Q: What does HSE06-D3(BJ)//r²SCAN+rVV10 give for an inhibitor layer of methanesulfonic acid (bound by MeSO3H + OH* → CH3SO3* + H2O) on amorphous SiO2 with 4.1 OH per nm² (1.45 nm² cell) (remark: r2SCAN+rVV10 missed its lab check on layers' densities and losses; one patch of a glass that a learned potential made; the slab has a lower form)?
A: The θ_sat, until sites run out or further molecules gain over 0.7 eV less than the first is 3.4 molecules per nm².

Q: What does r²SCAN+rVV10 give for an inhibitor layer of isopropanol (bound by iPrOH + OH* → C3H7O* + H2O) on a-Al2O3 slab with 7.2 surface OH per nm² (1.11 nm² supercell) (remark: this method missed its lab check on layers' densities and losses; one patch of a glass that a learned potential made; the slab has a lower form)?
A: The θ_sat, until sites run out or further molecules gain over 0.6 eV less than the first is 3.6 molecules per nm².

Q: What does rev-vdW-DF2//r²SCAN+rVV10 give for an inhibitor layer of chlorotrimethylsilane (bound by SiMe3Cl + H* → SiC3H9* + HCl) on non-crystalline Si3N4 with 4.3 surface NH2 and 4.3 surface NH per square nanometer (1.16 nm² supercell) (remark: r2SCAN+rVV10 missed its lab check on layers' densities and losses; one patch of a glass that a learned potential made; the full layer is unfavourable at 200 °C and 100 Pa; the slab has a lower form; this layer may not form)?
A: The θ_sat, until sites run out or further molecules gain over 0.5 eV less than the first is 2.6 molecules per nm².

Task: estimate the r²SCAN+rVV10 result for an inhibitor layer of butyl(dimethylamino)dimethylsilane (bound by SiMe2(nBu)(NMe2) → SiC8H20N* + ½ H2) on W (110), bare (1.48 nm² supercell) (remark: this method missed its lab check on layers' densities and losses).
Answer: θ_sat, until sites run out or further molecules gain over 1.5 eV less than the first 2.0 molecules per nm²

Task: estimate the optB88-vdW//r²SCAN+rVV10 result for an inhibitor layer of hexanethiol (bound by HexSH → C6H13S* + ½ H2) on bare TiN(100) (1.78 nm² cell) (remark: r2SCAN+rVV10 missed its lab check on layers' densities and losses).
Answer: θ_sat, until sites run out or further molecules gain over 0.9 eV less than the first 5.6 molecules per nm²

Task: estimate the r²SCAN+rVV10 result for an inhibitor layer of butanethiol (bound by BuSH + NH2* → C4H9S* + NH3) on aminated m-HfO2(001) with 3.8 bridging NH2/nm² and 3.8 bridging OH/nm² (1.06 nm² supercell) (remark: this method missed its lab check on layers' densities and losses; the slab has a lower form).
Answer: θ_sat, until sites run out or further molecules gain over 0.5 eV less than the first 3.8 molecules per nm²

Task: estimate the RPBE//r²SCAN+rVV10 result for an inhibitor layer of (dimethylamino)trimethylsilane (bound by SiMe3(NMe2) → SiC5H14N* + ½ H2) on bare Mo(110) (1.54 nm² cell) (remark: r2SCAN+rVV10 missed its lab check on layers' densities and losses).
Answer: θ_sat, until sites run out or further molecules gain over 1.1 eV less than the first 2.0 molecules per nm²

Task: estimate the RPBE//r²SCAN+rVV10 result for an inhibitor layer of 2,2,6,6-tetramethyl-3,5-heptanedione (enol) (bound by Hthd → C11H19O2* + ½ H2) on bare Cu(111) (1.48 nm² cell) (remark: r2SCAN+rVV10 missed its lab check on layers' densities and losses).
Answer: θ_sat, until sites run out or further molecules gain over 0.5 eV less than the first 1.3 molecules per nm²

Q: What does RPBE//r²SCAN+rVV10 give for an inhibitor layer of ethanol (bound by EtOH → C2H5O* + H*) on bare C54-TiSi2(001) (1.57 nm² cell) (remark: r2SCAN+rVV10 missed its lab check on layers' densities and losses; the slab has a lower form)?
A: The θ_sat, until sites run out or further molecules gain over 1.2 eV less than the first is 4.5 molecules per nm².

Task: estimate the RPBE//r²SCAN+rVV10 result for an inhibitor layer of benzaldehyde (bound by benzaldehyde → C7H5O* + ½ H2) on Ru (0001), bare (1.57 nm² supercell) (remark: r2SCAN+rVV10 missed its lab check on layers' densities and losses).
Answer: θ_sat, until sites run out or further molecules gain over 2.0 eV less than the first 3.2 molecules per nm²

Task: estimate the ωB97M-V//r²SCAN+rVV10 result for an inhibitor layer of trimethoxy(propyl)silane (bound by Si(nPr)(OMe)3 → SiC5H13O2* + CH3O*) on OH-terminated a-MoO3 (4.1 OH/nm²) as a model for molybdenum native oxide (1.46 nm² supercell) (remark: r2SCAN+rVV10 missed its lab check on layers' densities and losses; not fully relaxed; one patch of a glass that a learned potential made; the reference surface relaxed to a lower form).
Answer: θ_sat, until sites run out or further molecules gain over 0.5 eV less than the first 1.4 molecules per nm²

Q: What does rev-vdW-DF2//r²SCAN+rVV10 give for an inhibitor layer of butylphosphonic acid (bound by BuPO3H2 + OH* → PC4H10O3* + H2O) on hydroxylated monoclinic ZrO2 (-111) surface with a bridging OH density of 4.5 nm⁻² (1.33 nm² supercell) (remark: r2SCAN+rVV10 missed its lab check on layers' densities and losses)?
A: The θ_sat, until sites run out or further molecules gain over 1.0 eV less than the first is 4.5 molecules per nm².